Computed values

Al$_2$NiNb [I$\bar{4}$m2, #119] (sheared by +3% between the [110] and [001] axes) was studied in GGA-PBE, where its computed E$_{gap}$ equals 0.00 eV. HfTi3O8 [C222] was studied in GW (G0W0 from PBEsol), where its computed E$_{gap}$ equals 3.90 eV. Within LDA, HfAl$_2$CaO$_6$ [P4/mmm, #123] is found to have a computed E$_{gap}$ of 2.15 eV. MoWS$_3$Se [P3m1, #156] ((0001) plane strained biaxially by +1%) was studied in GW (G0W0 from PBEsol), where its computed E$_{gap}$ equals 1.10 eV. Within HSE06@PBE, GeSn3O4 [P4mm] is found to have a computed E$_{gap}$ of 1.21 eV. RuCo4Si10 [R-3m] (+1.5% uniaxial strain along [0001]) was studied in LAK, where its computed E$_{gap}$ equals 0.00 eV. GaInCu$_2$Se$_4$ [I$\bar{4}$, #82] was studied in GGA-PBE, where its computed E$_{gap}$ equals 0.00 eV. Within WC, BiSnMn [Fmmm, #69] is found to have a computed E$_{gap}$ of 0.00 eV.